compound; symmetry; method; remark; enthalpy of mixing ΔH_mix from the Cm end members MnFe₃PtNi₃ and CoFe₃PtNi₃ [meV atom⁻¹]
MnCoFe₆Pt₂Ni₆; Cm; HISS; doubtful: it includes the strain energy of another functional's geometry; -11.01